Calculated properties

Formula; Symmetry; Theory; NN Ca–S separation [Å]; NN Sn–S separation [Å]; NN Sr–S separation [Å]
ordered Sr0.5Ca0.5SnS2; P2/m; r²SCAN+rVV10; 2.88; 2.91; 2.94